Computed values

compound, system, method, remark, result
dissociative electron capture by TiH yielding Ti⁻ + H in the gas phase, -, CCSD(T)//ωB97X-D3(BJ), not checked against measurements, thermodynamic energy threshold E_thr at 0 K 2.20 eV
CH4 on hydroxylated monoclinic HfO2(-111) with 2.3 terminal and 2.3 bridging OH per nm², "coverage 0.76 per nm², intact", r2SCAN+rVV10, not checked against measurements, "E_slab+ads − E_slab − E_ads,free -0.30 eV"
gaseous CF3CN, name: trifluoroacetonitrile, ωB97X-D3(BJ), -, vibrational zero-point energy 0.627 eV; smallest harmonic wavenumber 198 1/cm; highest harmonic vibrational frequency 2435 1/cm
amorphous In2O3, "O atom (bonded to 3 In; 2.84 Å from the defect) at interstitial H (charge +1; as a hydroxyl; nearest metals In at 2.6 Å, In at 2.6 Å, In at 2.8 Å, In at 2.8 Å and In at 3.5 Å)", r2SCAN, "not checked against measurements; a learned potential made the glass; without the cell's charged background, about 0.2 eV higher per unit of positive charge; with the core hole its sign may differ", "initial-state O 1s core-level binding energy shift relative to the O average in the defect-free film -0.01 eV; ΔEB(O 1s, initial state) with respect to the same site in the defect-free cell 0.01 eV"